At the DFT-LDA level, an atomically thin sheet of orthorhombic Ge2STe in No. 26 (1L nanosheet) shows an electron affinity of 3.71 eV.
At the HSE06 hybrid DFT level, the (010) surface plane of orthorhombic BiGaO3 in No. 26 (d_slab = 11.8 Å) shows an electron affinity of 3.52 eV.
At the DFT (PBEsol) level, the (010) surface plane of monoclinic Mg3N4SnSr in No. 8 (d_slab = 3.4 Å) shows an electron affinity of 3.10 eV.
At the HISS level, the (11-20) surface plane of trigonal Al4As3P in No. 156 (d_slab = 4.0 Å) shows an electron affinity of 3.45 eV.